Calculated properties

r²SCAN run on film of TiSi on ZnS(110) finished: interface energy = 0.86 J/m²
r²SCAN with HSE06 band edges run on film of NiSi2 on H-terminated diamond(111) (remark: this method failed its lab check) finished: electron barrier = 4.81 eV, hole barrier = 0.49 eV